When bilayer MoSSe along the AbA BcB → AbA CaC sliding path (bottom layer Se-Mo-S, top layer S-Mo-Se, read upward) (εxx = εyy = +4%, atomic planes listed from the bottom, A/B/C for anions and a/b/c for cations) is calculated with optB86b-vdW (remark: not checked against measurements; sensitive to the choice of valence shells), the shear DW energy (FK model) is 0.861 eV/nm, the tensile domain-wall energy per unit length in the FK model is 1.393 eV/nm and the tensile domain wall width (Frenkel-Kontorova model) is 5.31 nm.